the lithium silver gold selenide Li₄AgAu₃Se₄ [C2/m, no. 12] (same cell size and shape as Li₄AgAu₃S₄) was studied in DFT (PBEsol) (remark: without LO-TO splitting), where its maximum zone-center phonon frequency (no LO-TO splitting) equals 472 cm^-1.
Within hybrid DFT (HSE06), RhPt₂Pd intermetallic [P4/mmm, no. 123] (remark: without LO-TO splitting) is found to have a maximum zone-center phonon frequency (no LO-TO splitting) of 224 cm^-1.
Mo3W3Pt2 [R32] was studied in SevenNet-l3i5 (machine-learned potential) (remark: without LO-TO splitting), where its maximum zone-center phonon frequency (no LO-TO splitting) equals 228 cm^-1.
Within PET-MAD-S 1.6+D3(BJ) (machine-learned potential), BSi₂As [I4̄2d, no. 122] (under biaxial strain of +0.75% in the (001) plane) (remark: without LO-TO splitting) is found to have a maximum zone-center phonon frequency (no LO-TO splitting) of 737 cm^-1.
chalcopyrite ZnSnN₂ (at a pressure of 5 GPa) was studied in hybrid DFT (HSE06) (remark: without LO-TO splitting), where its maximum zone-center phonon frequency (no LO-TO splitting) equals 709 cm^-1.
Within DFT (PBEsol), LaHS₂ [P2₁/m, no. 11] (uniaxial strain ε = -3% along [100]) (remark: without LO-TO splitting) is found to have a maximum zone-center phonon frequency (no LO-TO splitting) of 2556 cm^-1.
Hf₂TiMnAl₃ intermetallic [P6mm, no. 183] (+2% strain along [112̄0], no Poisson relaxation) was studied in DFT (PBEsol) (remark: without LO-TO splitting), where its maximum zone-center phonon frequency (no LO-TO splitting) equals 485 cm^-1.
Within DFT (r2SCAN), LaRh₂B₂C [I4/mmm, no. 139] (same cell size and shape as LaRh₂B₂N) (remark: without LO-TO splitting) is found to have a maximum zone-center phonon frequency (no LO-TO splitting) of 1308 cm^-1.